Formula & Theory & Remark & Adsorption energy from the free atom (negative if bound) [eV] \\
\hline
isolated Mo adatom on 2 ML of pseudomorphic Zn on Cu(111) & DFT-PBEsol & the same calculation in r2SCAN+rVV10 missed its lab check on metal adatoms; the adatom is metastable, as it's lower once it enters or rearranges the surface; functionals disagree on its spin; the added element's arrangement is assumed & -2.657 \\
a single Mo adatom on W(110) with Ni in a quarter of its top layer & r²SCAN+rVV10 & this method missed its lab check on metal adatoms; the added element's arrangement is assumed & -5.412 \\
a single Ru adatom on Ru(0001) with Ni in a quarter of its top layer & r²SCAN+rVV10 & this method missed its lab check on metal adatoms; the added element's arrangement is assumed & -5.399 \\
titanium adatom on molybdenum (110) & r²SCAN+rVV10 & this method missed its lab check on metal adatoms & -4.829 \\
a single Pt adatom on Si(111), with one H on each top Si atom & rev-vdW-DF2 & the same calculation in r2SCAN+rVV10 missed its lab check on metal adatoms; it lies within the top layers, so is no ordinary adatom & -4.594 \\
single ruthenium adatom on Ta(110) whose surface layer is a quarter Sb & r²SCAN+rVV10 & this method missed its lab check on metal adatoms; probably depends on the cell's size; the added element's arrangement is assumed & -6.262 \\